First-principles data

Formula & Space group & Theory & Result \\
\hline
LaFeSiN & P4/nmm & DFT (r2SCAN) & mean Bader charge on lanthanum atoms 1.76 e; mean Bader charge on iron atoms -0.03 e; mean Bader charge on silicon atoms 0.33 e; mean Bader charge on nitrogen atoms -2.06 e \\
Sc5IrAg4 & P4/mmm & DFT (r2SCAN) & mean Bader charge on scandium atoms 1.57 e; mean Bader charge on iridium atoms -1.99 e; mean Bader charge on silver atoms -1.46 e \\
monoclinic Y₄RhCl₅ & C2/m & r2SCAN+rVV10 & mean Bader charge on yttrium atoms 1.75 e; mean Bader charge on rhodium atoms -2.85 e; mean Bader charge on chlorine atoms -0.83 e \\
Ni3O4 & Fd-3m & r2SCAN+U & mean Bader charge on nickel atoms 1.43 e; mean Bader charge on oxygen atoms -1.07 e \\
SeF & P1 & r2SCAN+rVV10 & mean Bader charge on selenium atoms 0.63 e; mean Bader charge on fluorine atoms -0.63 e \\
CrNiSi & Pnma & DFT (r2SCAN) & mean Bader charge on chromium atoms 0.85 e; mean Bader charge on nickel atoms -0.71 e; mean Bader charge on silicon atoms -0.14 e \\
Cs$_4$Y$_3$PaS$_8$ & R$\bar{3}$m & r2SCAN+rVV10 & mean Bader charge on cesium atoms 0.75 e; mean Bader charge on yttrium atoms 2.00 e; mean Bader charge on protactinium atoms 2.16 e; mean Bader charge on sulfur atoms -1.39 e \\
Hf$_3$NiRhAuAl$_3$ & P$\bar{6}$ & DFT (r2SCAN) & mean Bader charge on hafnium atoms 1.63 e; mean Bader charge on nickel atoms -3.15 e; mean Bader charge on rhodium atoms -2.71 e; mean Bader charge on gold atoms -2.64 e; mean Bader charge on aluminum atoms 1.20 e \\
Cs$_2$YHg$_3$F$_{12}$ & R$\bar{3}$m & DFT (r2SCAN) & mean Bader charge on cesium atoms 0.94 e; mean Bader charge on yttrium atoms 2.38 e; mean Bader charge on mercury atoms 1.45 e; mean Bader charge on fluorine atoms -0.72 e \\
CaRh$_6$Sb$_4$ & P$\bar{6}$m2 & DFT (r2SCAN) & mean Bader charge on calcium atoms 1.41 e; mean Bader charge on rhodium atoms -0.46 e; mean Bader charge on antimony atoms 0.34 e \\
Fe2RhPt2 & C2/m & DFT (r2SCAN) & mean Bader charge on iron atoms 0.80 e; mean Bader charge on rhodium atoms -0.20 e; mean Bader charge on platinum atoms -0.69 e \\
Rb$_2$UO$_2$I$_4$ & C2/m & r2SCAN+rVV10 & mean Bader charge on rubidium atoms 0.85 e; mean Bader charge on uranium atoms 2.63 e; mean Bader charge on oxygen atoms -0.93 e; mean Bader charge on iodine atoms -0.62 e \\